compound & symmetry & system & functional & remark & specific surface energy [J/m^2] \\
\hline
wollastonite-type CaGeO$_3$ & - & (001)-oriented surface & r2SCAN & perhaps lowered by a distortion & 0.70 \\
AlSr$_2$NaP$_3$ & C2/m & (10$\bar{1}$)-oriented surface & r²SCAN+rVV10 & - & 0.91 \\
In$_4$NiSr & Cmcm & (112)-oriented surface, NM calculation & PBEsol & - & 0.81 \\
SnCdAg$_2$Te$_4$ & I$\bar{4}$2m & (001)-oriented surface & r2SCAN & may be polar & 0.64 \\
corundum-type In$_2$O$_3$ & R$\bar{3}$c & (0001)-oriented surface & r2SCAN & - & 1.36 \\
Zn$_4$Cu$_4$Ca$_3$ & I$\bar{4}$3m & (111)-oriented surface & r2SCAN & - & 1.09 \\
CuZr$_2$Si$_4$ & Cmcm & (151)-oriented surface & r2SCAN & - & 1.78 \\
InLa$_2$O & Cmcm & (110)-oriented surface & r2SCAN & - & 0.80 \\